Within r2SCAN, Ga2Sn in Fd-3m, cubic is found to have a spectral reflectance R(λ) at 450 nm of 93 %, a spectral reflectance R(λ) at 550 nm of 93 %, a spectral reflectance R(λ) at 633 nm of 93 % and a spectral reflectance R(λ) at 650 nm of 93 %.

Within r2SCAN, NbPt3 in Pmmn, orthorhombic is found to have a formation energy of -0.72 eV per atom.

NaTlCdCl6 in P-31c, trigonal was studied in r²SCAN+rVV10, where its mean Bader effective charge Q_B of Na equals 0.89 e, its mean Bader effective charge Q_B of Tl equals 1.41 e, its mean Bader effective charge Q_B of Cd equals 1.23 e and its mean Bader effective charge Q_B of Cl equals -0.59 e.

YPt2Ge2 in C2/m, monoclinic was studied in r2SCAN, where its energy width ΔE of the hyperbolic window equals 0.00 eV and its interband ε_2 averaged over 800–2500 nm equals 23.

Mg2Ir3Zn6 in C2/m was studied in r2SCAN, where its cell volume per atom equals 14.2 Å³/atom.

Sr5PbTe6 in C2/m, monoclinic was studied in r²SCAN+rVV10, where its mean Bader effective charge Q_B of Sr equals 1.48 e, its mean Bader effective charge Q_B of Pb equals 0.84 e and its mean Bader effective charge Q_B of Te equals -1.37 e.

Within r2SCAN, tetragonal ThAs2 is found to have an absorptive part of the interband relative permittivity at 3 eV of 17 and an absorptive part of the interband relative permittivity at 5 eV of 11.

Within r2SCAN, Ag8Al2Sn in C2/m, monoclinic is found to have a N(E_F) with SOC of 0.26 per eV per atom.

Within HSE06, CsYSnI6 in P312, trigonal is found to have a calculated minimum vertical gap between the valence and conduction bands of 3.43 eV, a calculated band gap with SOC of 3.16 eV and a calculated spin-orbit-corrected direct band-gap energy of 3.16 eV.

Sc4Pd5Zn in P4/mmm, tetragonal was studied in r2SCAN, where its formation energy equals -0.85 eV per atom.

FeRu3O6 in Cmmm, orthorhombic was studied in r²SCAN+U, where its 3d orbital population per Fe atom (occupied states) equals 6.2, its normalized first moment of the occupied Fe 3d projected density of states about E_F equals -4.23 eV, its 4d orbital population per Ru atom (occupied states) equals 6.1, its normalized first moment of the occupied Ru 4d projected density of states about E_F equals -3.12 eV, its 2p orbital population per O atom (occupied states) equals 4.9 and its normalized first moment of the occupied O 2p projected density of states about E_F equals -5.19 eV.

KTl2AuO2 in Pnnm, orthorhombic was studied in r²SCAN+rVV10, where its mean Bader effective charge Q_B of K equals 0.82 e, its mean Bader effective charge Q_B of Tl equals 0.57 e, its mean Bader effective charge Q_B of Au equals 0.25 e and its mean Bader effective charge Q_B of O equals -1.11 e.